Computed values

formula	space group	case	functional	remark	result
F6PmSm	P321, #150	-	HSE06	4f levels left out	calculated band-gap energy 10.1 eV
Au2N2TaTi2	P63/mmc, #194	-	r2SCAN	-	density 12.54 g/cm³; energy relative to competing phases 144 meV per atom; cohesive energy of the solid 5.84 eV/atom; total DOS at the Fermi energy 0.81 per eV per atom
Ca2MgS5Sn2	R-3m, #166	-	r2SCAN+rVV10	-	magnetic moment per atom 0.0 Bohr magnetons per atom
CsLiCa2Tc2O10	P4/nmm	-	r2SCAN	-	enthalpy of formation -2.1 eV/atom
BiCa2O6Ta	R3, #146	-	HSE06	-	calculated band-gap energy 4.2 eV
O14P2Sb3Sc	R-3m, #166	-	r2SCAN+rVV10	-	incompressibility 142 GPa
Sc3RhS6	Fdd2	(100) surface, slab: large	the study of adsorption in HSE06+D4 (starting from r2SCAN+rVV10's structures)	-	hydrogen adsorption energy E_ads at the HSE06-D4 level -0.65 eV
B4GaInTi3	Pmn21, #31	-	PBEsol	-	V/N 12 A^3/atom